LAK on r²SCAN geometries run on MgZnO2 (Pmc21) with H on 3.12% of the O sites (1.3×10²¹ cm⁻³), ordered alloy, periodic array of neutral dopants, site beside 2 Mg and 2 Zn, at the undoped r2SCAN lattice, site symmetry m, no spin-orbit coupling (remark: the same calculation in HSE06 missed its lab check; another form is close in energy, and other methods may prefer it) finished: ΔE_BM (pristine host, rigid-band model, equal electron density) = 1.094 eV, rigid-band conductivity effective mass of the pure host at the same free-electron density = 0.505 m_0, unscreened plasma frequency ħω_p (rigid-band model of the undoped host, same electron density) = 1.90 eV
r²SCAN run on F-43m InSb host with magnesium incorporated at 3.12% of the indium lattice positions (4.5×10²⁰ cm⁻³), regular array of uncharged dopant atoms, r2SCAN+rVV10-optimized cell of the undoped host, spin-orbit effects omitted (remark: the same calculation in HSE06 missed its lab check) finished: blue shift of the absorption edge = 0.461 eV, hole optical mass = 0.386 m_0, unscreened free-carrier plasma energy = 1.27 eV
TASK on r²SCAN geometries run on MgZnO2 (Pmc21) with In on 6.25% of the Mg sites (1.3×10²¹ cm⁻³), ordered alloy, periodic array of neutral dopants, at the undoped r2SCAN lattice, no spin-orbit coupling (remark: the same calculation in HSE06 missed its lab check) finished: ΔE_BM (pristine host, rigid-band model, equal electron density) = 1.032 eV, rigid-band conductivity effective mass of the pure host at the same free-electron density = 0.515 m_0, unscreened plasma frequency ħω_p (rigid-band model of the undoped host, same electron density) = 1.88 eV
HSE06 on r²SCAN geometries run on InAs (F-43m) with Ca on 6.25% of the In sites (1.1×10²¹ cm⁻³), periodic array of neutral dopants, at the undoped r2SCAN+rVV10 lattice, no spin-orbit coupling (remark: this method missed its lab check) finished: Burstein–Moss shift ΔE_BM (undoped host, rigid bands, same hole concentration) = 0.592 eV, hole optical mass from rigid-band filling of the pure host to the same carrier concentration = 0.477 m_0, unscreened intraband plasma energy ħω_p of the dopant-free host with the Fermi level rigidly shifted to the same hole density = 1.79 eV
LAK on r²SCAN geometries run on Sb-substituted ZnTe (F-43m, Te-site dopant fraction 6.25%, dopant concentration 1.1×10²¹ cm⁻³), regular array of uncharged dopant atoms, r2SCAN+rVV10-optimized cell of the undoped host, spin-orbit effects omitted (remark: the same calculation in HSE06 missed its lab check) finished: blue shift of the absorption edge = 0.268 eV